Simulation summary

compound; symmetry; method; modulus of the calcium nuclear quadrupole coupling e²Qq/h [MHz]; highest Ca NQR frequency [MHz]
rhombohedral SrCa2Pt9; No. 166; r2SCAN meta-GGA; 0.341; 0.073